crystal; symmetry; case; functional; quadrupole coupling eQVzz/h of ¹⁷O [MHz]; net spin on the atom (in its Voronoi cell) [electrons]
monoclinic zirconium(IV) oxide; P21/c; tantalum-yttrium pair (Ta_Zr–Y_Zr), charge -1, spin 1/2, about C1 symmetry, nucleus: O with 1 Ta at 2.03 Å and 2 Zr at 2.09 to 2.15 Å, 2.03 Å from the atom with the most spin; r2SCAN on HSE06 geometries; -1.50; 0.028